Within r2SCAN+rVV10, a-In₀.₃₉Ga₀.₂₆Sn₀.₂₆Al₀.₀₉O₁.₆₃ (remark: a learned potential made the glass) is found to have a density of 6.215 g/cm³, a Young's modulus of 123 GPa, a mean coordination of the cations of 5.39, a mean bond length of 2.048 Å and a formation energy of -1.94 eV/atom.
a-Te₀.₈Si₀.₁₂Ge₀.₀₈ was studied in r2SCAN+rVV10 (remark: a learned potential made the glass), where its density equals 5.152 g/cm³, its Young's modulus equals 18.1 GPa, its mean coordination equals 2.47, its mean bond length equals 2.663 Å and its formation energy equals 0.0633 eV/atom.
amorphous As27Sb18Si11Se44 was studied in r2SCAN+D3 (remark: a learned potential made the glass), where its formation energy equals -0.134 eV/atom.
Within r2SCAN, a-Se₀.₇₁As₀.₂₉ (remark: a learned potential made the glass) is found to have a static dielectric constant of 10.3.
amorphous Si51Al38Sr11 oxynitride with 41% N was studied in r2SCAN with HSE06's shift (remark: a learned potential made the glass), where its calculated Tauc gap equals 5.09 eV and its refractive index at 633 nm equals 1.784.
a-In₀.₃₃Ga₀.₂₉Zn₀.₂₁W₀.₁₇O₁.₆₅ was studied in r2SCAN with HSE06's shift (remark: a learned potential made the glass), where its calculated Tauc gap equals 3.60 eV and its refractive index at 633 nm equals 2.014.
amorphous La50Hf34Zr16 oxide was studied in r2SCAN with HSE06's shift (remark: a learned potential made the glass), where its calculated Tauc gap equals 5.24 eV and its refractive index at 633 nm equals 2.080.
amorphous Sb46Se33Te21 was studied in r2SCAN+rVV10 (remark: a learned potential made the glass), where its density equals 5.579 g/cm³, its Young's modulus equals 20.9 GPa, its mean coordination equals 2.61, its mean bond length equals 2.765 Å and its formation energy equals -0.0881 eV/atom.
Within r2SCAN, a-Nb₀.₆₁Si₀.₃₉O₂.₃ (remark: a learned potential made the glass) is found to have a static dielectric constant of 12.1.
Within r2SCAN+rVV10, a-Te₀.₄₇Sb₀.₂₂Si₀.₁₉Ge₀.₁₂ (remark: a learned potential made the glass) is found to have a density of 5.138 g/cm³, a Young's modulus of 26.9 GPa, a mean coordination of 2.89, a mean bond length of 2.666 Å and a formation energy of 0.0514 eV/atom.
a-Se₀.₅₆Ge₀.₂₇Te₀.₁₇ was studied in r2SCAN+rVV10 (remark: a learned potential made the glass), where its density equals 4.417 g/cm³, its Young's modulus equals 15.5 GPa, its mean coordination equals 2.55, its mean bond length equals 2.439 Å and its formation energy equals -0.130 eV/atom.
a-Hf₀.₅₄Ta₀.₄₆O₂.₂₃ was studied in r2SCAN+rVV10 (remark: a learned potential made the glass), where its density equals 8.811 g/cm³, its Young's modulus equals 128 GPa, its mean coordination of the cations equals 6.23, its mean bond length equals 2.057 Å and its formation energy equals -3.39 eV/atom.